Formula, Symmetry, Functional, Remark, Result
Sc2AlSn2, Immm, DFT-r2SCAN, -, absolute value of the nuclear quadrupole coupling constant of aluminum 7.86 MHz; frequency of the uppermost Al NQR line 2.23 MHz; electric field gradient (EFG) Vzz at tin nuclei 15.3 ×10²¹ V/m²; (Vxx − Vyy)/Vzz at the Sn site 0.89
monoclinic YNb2O6, No. 12, DFT-r2SCAN, -, modulus of rigidity 57.5 GPa; E 151 GPa; ν 0.31; ρ_calc 5.03 g/cc; bulk modulus 132 GPa; universal anisotropy 0.92
rhombohedral Cs3Ac3PuS8, No. 166, r2SCAN+rVV10, -, "electron DOS effective mass 8.1 m0; 300 K effective density of conduction-band states NC 5.8e+20 cm⁻³; gap to the next-higher conduction band in the same spin channel 0.10 eV; absolute energy difference between the majority- and minority-spin conduction band edges 1.14 eV; hole eff. mass 1.5 m0; m*_DOS,h 1.5 m0"
monoclinic FeRh2Pt8, No. 12, DFT-r2SCAN, "metallic, and in good metals electrons carry most of the heat", Pugh's ratio B/G 2.65; longitudinal wave velocity 4.53 km s⁻¹; transverse sound velocity 2.27 km s⁻¹; average speed of sound 2.55 km s⁻¹; Debye characteristic temperature 309 K; amorphous limit of the lattice thermal conductivity 0.84 W/m-K